Within r2SCAN, CaAgInF6 (P4_2nm, no. 102) is found to have a bandgap pressure coefficient αP of -42.4 meV/GPa, a computed band gap volume deformation potential of 2.89 eV, a computed aV (lowest direct gap) of 2.64 eV and an incompressibility K of 68.2 GPa.